First-principles data

Bi at the bcc Mo Σ17 (530)[001] symmetric tilt grain boundary, areal solute density 1/0.87 nm⁻² | RPBE (remark: only its sign in r2SCAN was checked against measurements) | Rice-Wang change in the work of separation per solute atom (negative if embrittling) (solute left where the cleavage finds it) -2.16 eV
Ta at the Mo/β-Si3N4 coincidence phase boundary, (110) plane of Mo against (0001) plane of β-Si3N4, one impurity atom per 1.05 nm², near-coincidence match of 15:2 surface cells, in-plane rotation 19.5°, misfit accommodated by straining Si3N4 3.6% and 1.5% | DFT-PBEsol (remark: the same calculation in r2SCAN missed its lab check; an idealized interface, with no sites tried inside the Si3N4; the fracture surfaces are metastable; the parted face has a broken bond, near which the guest sits; includes a transfer of charge that parted faces wouldn't have) | Rice-Wang change in the work of separation per solute atom (negative if embrittling) (solute on the Si3N4 fracture surface) -0.45 eV